Calculated properties

RPBE-D3//r2SCAN+rVV10 run on 3-hexyne adsorbed on dried amorphous SiO2, with strained, exposed Si and 1.4 free OH per nm², adsorbed without dissociation, 0.69/nm² (remark: the same calculation in r2SCAN+rVV10 missed its lab check; one small patch, and a learned potential made the glass; the surface is metastable, as it has a lower form; at best metastable, as a reacted form is lower in r2SCAN+rVV10) finished: adsorption energy (negative if bound) = -0.79 eV
r2SCAN+rVV10//rev-vdW-DF2 run on AlBr adsorbed on Al/Sc-terminated Al3Sc(111) (remark: the same calculation in rev-vdW-DF2 missed its lab check) finished: adsorption energy E_ads (negative = bound) = -2.55 eV, formation energy referenced to solid Al and gas-phase HBr and H2 = -1.81 eV
ωB97M-V//r2SCAN+rVV10 run on Co(CO)3(NO) adsorbed on Si0.5Ge0.5(100)-(2×1), with one H on each dimer atom, coverage 0.82 per nm², intact (remark: not checked against measurements; one random arrangement of the alloy) finished: adsorption energy (negative if bound) = -0.40 eV
ωB97M-V//r2SCAN+rVV10 run on TaF5 adsorbed on hydroxylated α-Al2O3(0001), with 15.3 bridging OH per nm², coverage 0.73 per nm², intact (remark: not checked against measurements; counts from the monomer, though the vapour can be largely dimers; a bond of the surface opens) finished: adsorption energy (negative if bound) = -2.03 eV
vdW-DF2 run on ethanethiol on the clean Ta(110) surface, adsorbed without dissociation, 0.81/nm² (remark: the same calculation in r2SCAN+rVV10 missed its lab check; at best metastable, as a reacted form is lower in r2SCAN+rVV10) finished: adsorption energy (negative if bound) = -1.05 eV
rev-vdW-DF2 run on C2H6(ads) on RuAl(100) with Al termination (remark: this method missed its lab check) finished: adsorption energy E_ads (negative = bound) = -0.20 eV, formation energy (reference species: CH4(g), H2(g)) = 0.51 eV
r2SCAN+rVV10 run on PF5 adsorbed on the clean Cu(111) surface, adsorbed without dissociation, 1.14/nm² (remark: this method missed its lab check) finished: adsorption energy (negative if bound) = -0.27 eV
r2SCAN+rVV10 run on MeSO3H adsorbed on amorphous Si3N4 with 4.3 NH2 and 4.3 NH per nm², adsorbed without dissociation, 0.86/nm² (remark: not checked against measurements; one small patch, and a learned potential made the glass; the surface is metastable, as it has a lower form; at best metastable, as a reacted form is lower in r2SCAN+rVV10) finished: adsorption energy (negative if bound) = -0.66 eV
HSE06-D3//r2SCAN+rVV10 run on HfCp2Cl2 adsorbed on Si(100)-(2×1), with one OH and one H on each dimer, and every OH on the same side of the row, coverage 0.85 per nm², intact (remark: not checked against measurements) finished: adsorption energy (negative if bound) = -0.98 eV
r2SCAN+rVV10 run on NF3 on clean Ge(100)-p(2×2) with buckled dimers, adsorbed without dissociation, 0.78/nm² (remark: this method missed its lab check; at best metastable, as a reacted form is lower in r2SCAN+rVV10) finished: adsorption energy (negative if bound) = -0.26 eV
rev-vdW-DF2 run on Hf(NEt2)4 adsorbed on bare Mo(110), adsorbed without dissociation, 0.65/nm² (remark: the same calculation in r2SCAN+rVV10 missed its lab check) finished: adsorption energy (negative if bound) = -2.61 eV
r2SCAN+rVV10 run on Co(CO)3(NO) adsorbed on bare anatase TiO2(101), coverage 0.86 per nm², intact (remark: not checked against measurements) finished: adsorption energy (negative if bound) = -0.76 eV
r2SCAN+rVV10//rev-vdW-DF2 run on CH3CH2OH adsorbed on Ru(0001) precovered with 1.9 (EtCp) per nm², 1.59 nm² cell (remark: the same calculation in rev-vdW-DF2 missed its lab check on clean surfaces) finished: adsorption energy E_ads (negative = bound) = -0.84 eV
r2SCAN+rVV10//rev-vdW-DF2 run on SiCl4(ads) on Rh(211) (remark: the same calculation in rev-vdW-DF2 missed its lab check; the slab's lower magnetic state isn't used) finished: adsorption energy E_ads (negative = bound) = -1.10 eV, formation energy relative to HCl(g), SiH4(g) and H2(g) = -4.42 eV
RPBE-D3//r2SCAN+rVV10 run on Si(OEt)4 adsorbed on hydroxylated bixbyite Y2O3(111), with 3.1 bridging OH per nm², coverage 0.52 per nm², intact (remark: not checked against measurements) finished: adsorption energy (negative if bound) = -1.95 eV
rev-vdW-DF2 run on hexafluoroacetylacetone (enol) adsorbed on TiN(111), with a full layer of O in the places of the next N, and H on one O in three, adsorbed without dissociation, 1.08/nm² (remark: not checked against measurements; an idealized termination; a bond of the surface opens) finished: adsorption energy (negative if bound) = -0.88 eV
HSE06-D3//r2SCAN+rVV10 run on CH4 adsorbed on hydroxylated monoclinic HfO2(-111), with 2.3 terminal OH, 2.3 bridging OH and 2.3 H2O per nm², coverage 0.76 per nm², intact (remark: not checked against measurements) finished: adsorption energy (negative if bound) = -0.25 eV
r2SCAN+rVV10 run on TiCl4 adsorbed on GaN(10-10), with one NH2 on each top Ga and one H on each top N, coverage 1.01 per nm², intact (remark: not checked against measurements) finished: adsorption energy (negative if bound) = -1.90 eV
r2SCAN+rVV10 run on OH adsorbed on bare β-Ga2O3(010), coverage 0.73 per nm², intact (remark: not checked against measurements; the gap nearly closes, so it's sensitive to the cell and method; the surface is metastable, as it has a lower form) finished: adsorption energy (negative if bound) = -3.30 eV
optB88-vdW//rev-vdW-DF2 run on Al/Ir-terminated IrAl(110) with adsorbed N2 (remark: the same calculation in rev-vdW-DF2 missed its lab check) finished: adsorption energy E_ads (negative = bound) = -0.55 eV, formation energy (reference species: NH3(g), H2(g)) = 1.00 eV
rev-vdW-DF2//r2SCAN+rVV10 run on pyridine adsorbed on bare α-MoO3(010), adsorbed without dissociation, 0.77/nm² finished: adsorption energy (negative if bound) = -0.28 eV
rev-vdW-DF2 run on (CH3)2AlCl adsorbed on unterminated Re(0001), adsorbed without dissociation, 0.95/nm² (remark: the same calculation in r2SCAN+rVV10 missed its lab check; counts from the monomer, though the vapour can be largely dimers; at best metastable, as a reacted form is lower in r2SCAN+rVV10) finished: adsorption energy (negative if bound) = -1.90 eV
HSE06-D3//r2SCAN+rVV10 run on HNMe2 adsorbed on 4H-SiC(0001), with one H on each top Si atom, adsorbed without dissociation, 1.02/nm² (remark: not checked against measurements) finished: adsorption energy (negative if bound) = -0.30 eV
ωB97M-V//r2SCAN+rVV10 run on H2O adsorbed on bare zinc-blende ZnS(110), adsorbed without dissociation, 0.82/nm² (remark: the same calculation in r2SCAN+rVV10 missed its lab check) finished: adsorption energy (negative if bound) = -0.94 eV